Computed values

According to PBEsol at r2SCAN's lattice, Ge_Y-N_O in cubic yttrium oxide (Ia-3) (q = +1, point group C1) has a N-Ge bond distance at the defect site of 1.865 angstrom.